Computed values

A neutral vacant Ga site (site 1 of 5) in Ga$_{5}$AlN$_{4}$P$_{2}$ (P3m1, #156) (36-atom host supercell, chemical potentials taken from the elemental phases) was studied in GGA-PBE, where its formation energy equals -0.1 eV.
Within PET-OMat-S (machine-learned potential), a neutral vacant K site in KHg$_{2}$ (Imma, #74) (K-rich limit, 24-atom supercell) is found to have a formation energy of 1.0 eV.
Within PET-OMat-S (machine-learned potential), a neutral vacant Li site in β-lithium alanate (60-atom host supercell, chemical potentials taken from the elemental phases) is found to have a formation energy of 1.8 eV.
Neutral antisite Si on the Ge sublattice in SiGeO$_{4}$ (Cmmm, #65) (24-atom host supercell, chemical potentials taken from the elemental phases) was studied in SevenNet-0 (machine-learned potential), where its formation energy equals -2.8 eV.
A neutral Cs vacancy in rock-salt CsCl (Fm-3m) (32-atom cell, Cs-rich) was studied in GGA-PBEsol, where its formation energy equals 5.2 eV.
A neutral O interstitial in c-diindium trioxide (O-rich limit, 40-atom supercell) was studied in AM05 (remark: doubtful: it includes the strain energy of another functional's geometry), where its formation energy equals 1.6 eV.
Within PET-MAD-S 1.6 (machine-learned potential), a neutral Si interstitial in Si$_{2}$GeSn (R3m, #160) (28-atom host supercell, chemical potentials taken from the elemental phases) is found to have a formation energy of 3.2 eV.
A neutral vacant Ti site in HfTiSi$_{2}$ (P2$_{1}$/m, #11) (32-atom host supercell, chemical potentials taken from the elemental phases) was studied in GGA-PBE, where its formation energy equals 3.2 eV.
A neutral vacant Ga site in alpha2-Ti$_{3}$Ga (Ti-rich limit, 24-atom supercell) was studied in PET-OMat-S (machine-learned potential), where its formation energy equals 2.1 eV.
A neutral Sn vacancy in rock-salt SnTe (Fm-3m) (32-atom cell, Te-rich) was studied in GGA-PBEsol (remark: doubtful), where its formation energy equals 0.4 eV.
Within GGA-PBE, a neutral vacant Te site (site 4 of 6) in a sheet of BiSb$_{3}$Te$_{6}$ (20-atom host supercell, chemical potentials taken from the elemental phases) (remark: doubtful: it includes the strain energy of another functional's geometry) is found to have a formation energy of 1.6 eV.
Neutral antisite Hf on the Ag sublattice (6-fold site) in Ag$_{2}$HfWS$_{6}$ (R3, #146) (30-atom host supercell, chemical potentials taken from the elemental phases) was studied in GGA-PBE, where its formation energy equals -4.3 eV.
A neutral vacant B site in orthorhombic ruthenium diboride (Ru-rich limit, 24-atom supercell) was studied in r2SCAN+rVV10 (remark: doubtful: it includes the strain energy of another functional's geometry), where its formation energy equals 0.8 eV.
Within GGA-PBEsol, a neutral vacant In site in B1 indium mononitride (In-rich limit, 32-atom supercell) is found to have a formation energy of 3.9 eV.
A neutral vacant W site (site 2 of 2) in W$_{2}$Mo$_{2}$Se$_{7}$Te (P3m1, #156) (36-atom host supercell, chemical potentials taken from the elemental phases) was studied in r2SCAN+D3(BJ)-ATM, where its formation energy equals 5.1 eV.
A neutral vacant Sn site in SnGeO$_{4}$ (Cmmm, #65) (24-atom host supercell, chemical potentials taken from the elemental phases) was studied in GGA-PBEsol (remark: doubtful), where its formation energy equals 11.0 eV.